DFT results

a photovoltaic cell's simulation (drift-diffusion from r²SCAN+U and HSE06, with an input set by hand) gives orthorhombic Cd2OS in Pna2_1, No. 33 (light: lamp, lifetime: 1, gap: HSE06, bands: semilocal, shift: 0.43) (remark: with an input set by hand) a photovoltaic efficiency η under lamplight of 16.0 %, an open-circuit voltage (V_OC) under the lamp of 1.09 V, a short-circuit current per unit incident power under lamp illumination of 185 mA/W and a fill factor under lamp illumination of 79 %.
a photovoltaic cell's simulation (drift-diffusion, with HSE06's gap and AMSET on r²SCAN's bands) gives orthorhombic GaInTeS2 in Cmc2_1, No. 36 a photovoltaic efficiency η under lamplight of 13.86 %, a fill factor under lamp illumination of 78 %, a short-circuit current per unit incident power under lamp illumination of 197 mA/W and an open-circuit voltage (V_OC) under the lamp of 0.90 V.